Within PBE0@PBE, a sheet of LiBiCl2Br2 (Cmmm) (2 layers) is found to have a conduction band minimum below the vacuum level of 3.4 eV.

Within PBE, the ordered Ga0.6Al0.4P (11-20) surface (R3m, no. 160) (slab thickness = 3.9 Å) is found to have a conduction band minimum below the vacuum level of 3.7 eV.

the AlGaNP (010) surface (Cm, no. 8) (slab thickness = 7.0 Å) was studied in PBE+D3, where its conduction band minimum below the vacuum level equals 3.9 eV.

Within PBEsol, a two-dimensional (2D) nanosheet of BiSbS3 is found to have a conduction band minimum below the vacuum level of 5.2 eV.

Within r2SCAN, the (10-11) surface of CaZn2Sb2 (P-3m1) (10.4 Å film) is found to have a conduction band minimum below the vacuum level of 3.5 eV.

the ordered Ge0.75Si0.25 (10-10) surface (P63mc, no. 186) (slab thickness 7.0 Å, H-passivated) was studied in PW91, where its conduction band minimum below the vacuum level equals 3.6 eV.

the zinc-blende indium antimonide (110) surface (slab thickness = 9.4 Å) was studied in HSEsol, where its conduction band minimum below the vacuum level equals 3.8 eV. When it is measured, the electron affinity is 4.59 eV (single crystal, (110) face, photoelectric threshold minus gap).

Within PBE0@PBE, the zinc-blende gallium nitride (110) surface (slab thickness = 11.1 Å) is found to have a conduction band minimum below the vacuum level of 3.5 eV. As measured, GaN (P63mc) has an electron affinity of 4.1 eV (n-type).

the ordered Ge0.5Sn0.5O2 (001) surface (P21/c, no. 14) (slab thickness = 7.7 Å) was studied in revPBE, where its conduction band minimum below the vacuum level equals 5.8 eV.

Within HSE06@PBE, the beta-TaNO (001) surface (slab thickness = 5.2 Å) is found to have a conduction band minimum below the vacuum level of 4.0 eV.

A two-dimensional (2D) nanosheet of ordered Cd0.5Zn0.5Br2 (C2/m, no. 12) (1L) was studied in PBE+D3, where its conduction band minimum below the vacuum level equals 3.9 eV.

the cubic indium arsenide (110) surface (F-43m, no. 216) (slab thickness = 17.2 Å) was studied in PBEsol, where its conduction band minimum below the vacuum level equals 4.5 eV. Experimentally, the (110) surface of InAs (F-43m) has an electron affinity of 4.9 eV (single crystal, (110) face, photoelectric threshold minus gap).